Computed values

[vdW-DF3-opt2] RhNi4Al5 in P4/mmm: density of states within about 0.2 eV of the Fermi energy = 0.379 states/eV per atom
[DFT-PBEsol] tetragonal Al₅Rh₄Ta in P4/mmm, (110) face, 6.2 Å thick layer: density of states within about 0.2 eV of the Fermi energy = 0.664 states/eV per atom
[DFT-HSE06] orthorhombic CoMo₂B₂ in Immm, (100) face, 6.3 Å thick layer: density of states within about 0.2 eV of the Fermi energy = 0.360 states/eV per atom
[DFT-PBEsol] MoMnAs, (110) film, about 8 Å thick (on the ordered crystal's own axes), with Cr for the outermost Mn: density of states within about 0.2 eV of the Fermi energy = 0.668 states/eV per atom, near-EF spin polarization = -3.69 %, maximum spin magnetic moment on a single atom = 1.572 μB
[DFT (LDA)] Ta3Al, (010) film, about 10 Å thick (on the ordered crystal's own axes): density of states within about 0.2 eV of the Fermi energy = 0.870 states/eV per atom
[r2SCAN+rVV10] tetragonal Cu₂NiMo in P4mm: density of states within about 0.2 eV of the Fermi energy = 0.664 states/eV per atom, average electron speed at the Fermi level = 3.748 10⁵ m/s
[HISS] monoclinic IrFe₂ in C2/m, (100) face, 12.5 Å thick layer: density of states within about 0.2 eV of the Fermi energy = 0.246 states/eV per atom, near-EF spin polarization = -0.95 %, maximum spin magnetic moment on a single atom = 3.390 μB
[HISS] cubic InAg₂Zr in Fm3̄m, (110) face, 7.1 Å thick layer: density of states within about 0.2 eV of the Fermi energy = 0.477 states/eV per atom
[DFT-r2SCAN] TcSr₂O₄, film with its surfaces parallel to the (001) planes, thickness ≈ 13 Å, Ca substituted for the outermost Sr: density of states within about 0.2 eV of the Fermi energy = 0.355 states/eV per atom
[DFT-r2SCAN] Fe2Pd6Au in Fmmm, (010) surface, 11.4 Å film: density of states within about 0.2 eV of the Fermi energy = 0.638 states/eV per atom, near-EF spin polarization = -55.91 %, maximum spin magnetic moment on a single atom = 3.492 μB
[HISS+SOC] tetragonal Sn₂Ir₂Ca in P4/nmm, (110) face, 6.5 Å thick layer: density of states within about 0.2 eV of the Fermi energy = 0.385 states/eV per atom
[DFT-HSE06] IrNi5 in P-62m, (10-10) surface, 15.0 Å film: density of states within about 0.2 eV of the Fermi energy = 0.175 states/eV per atom, near-EF spin polarization = 15.15 %, maximum spin magnetic moment on a single atom = 1.249 μB
[DFT-HSE06] tetragonal PtCo₃ in I4/mmm, (100) face, 9.0 Å thick layer (remark: doubtful: the cells may be in different spin or electronic states, so their differences needn't come from the stated change): density of states within about 0.2 eV of the Fermi energy = 0.249 states/eV per atom, near-EF spin polarization = -10.91 %, maximum spin magnetic moment on a single atom = 2.312 μB
[DFT-PBEsol] rhombohedral Zn₂AgSc₄Mg in R3̄m, (112̄0) face, 7.2 Å thick layer: density of states within about 0.2 eV of the Fermi energy = 1.218 states/eV per atom
[DFT-HSE06] tetragonal Al₅Ni₄Ta in P4/mmm, (110) face, 4.0 Å thick layer (remark: doubtful): density of states within about 0.2 eV of the Fermi energy = 0.390 states/eV per atom
[DFT-HSE06] hexagonal CuNiSr₂P₂ in P6̄m2: density of states within about 0.2 eV of the Fermi energy = 0.191 states/eV per atom
[DFT-HSE06] rhombohedral GaHf₂N in R3̄m, (112̄0) face, 4.8 Å thick layer: density of states within about 0.2 eV of the Fermi energy = 0.411 states/eV per atom
[DFT-PBEsol] Mg3Y3Cu2Ga in P-62m (remark: doubtful): density of states within about 0.2 eV of the Fermi energy = 0.676 states/eV per atom
[DFT-PBEsol] Co₄FeGe, film with its surfaces parallel to the (100) planes, roughly 15 angstroms thick, using the ordered phase's crystallographic axes, outermost cobalt atoms replaced by nickel: density of states within about 0.2 eV of the Fermi energy = 1.087 states/eV per atom, near-EF spin polarization = -52.34 %, maximum spin magnetic moment on a single atom = 2.517 μB
[optB88-vdW] β-LiSn in I41/amd, (001) surface, 10.7 Å film (remark: doubtful): density of states within about 0.2 eV of the Fermi energy = 0.486 states/eV per atom
[DFT-r2SCAN] tetragonal Al₅Ni₂PtCo₂ in P4/mmm, (110) face, 8.0 Å thick layer: density of states within about 0.2 eV of the Fermi energy = 0.507 states/eV per atom
[MS-B86bl] monoclinic PdIrSr₄ in C2/c, (001) face, 9.6 Å thick layer: density of states within about 0.2 eV of the Fermi energy = 0.711 states/eV per atom
[WC] tetragonal SnSr₄P in P4/mmm, (101) face, 17.4 Å thick layer: density of states within about 0.2 eV of the Fermi energy = 0.516 states/eV per atom
[r2SCAN+SOC] cubic GaPtGe in F4̄3m, (110) face, 4.2 Å thick layer: density of states within about 0.2 eV of the Fermi energy = 0.357 states/eV per atom
[optPBE-vdW] tetragonal Zr₂Ge in I4/mmm: density of states within about 0.2 eV of the Fermi energy = 0.591 states/eV per atom
[DFT-HSE06] Mo2GaC MAX phase in P63/mmc, (10-10) surface, 13.1 Å film: density of states within about 0.2 eV of the Fermi energy = 0.546 states/eV per atom
[HSE03] tetragonal La₄Mg₅Ca in P4/mmm, (110) face, 11.1 Å thick layer (remark: doubtful): density of states within about 0.2 eV of the Fermi energy = 0.828 states/eV per atom
[DFT-HSE06] Sc8AgGa2 in C2/m, (110) surface, 13.3 Å film: density of states within about 0.2 eV of the Fermi energy = 0.685 states/eV per atom
[r2SCAN+SOC] TiWB2 in Pmc21, (010) surface, 13.4 Å film: density of states within about 0.2 eV of the Fermi energy = 0.355 states/eV per atom
[r2SCAN+D3(BJ)] monoclinic SnHfS₂Te₂ in P2/m: density of states within about 0.2 eV of the Fermi energy = 0.152 states/eV per atom
[DFT-r2SCAN] InAg₂Sr₂, film with its surfaces parallel to the (101) planes, roughly 9 angstroms thick, using the ordered phase's crystallographic axes, outermost strontium atoms replaced by barium: density of states within about 0.2 eV of the Fermi energy = 0.643 states/eV per atom
[SOGGA] Ni₃Nb, film with its surfaces parallel to the (001) planes, approximately 14 Å thick: density of states within about 0.2 eV of the Fermi energy = 0.663 states/eV per atom